First-principles data

According to the study of adsorption in HSE06+D4 (starting from r²SCAN+rVV10's structures), In7TlP8(110) (P-42m) has a ΔE_S* (HSE06+D4) of -0.36 eV.